Cu2HgSnTe4 (space group I-42m), +2.25% shear strain between [110] and [001] / rMS-RPBEl / calculated bandgap: 0.00 eV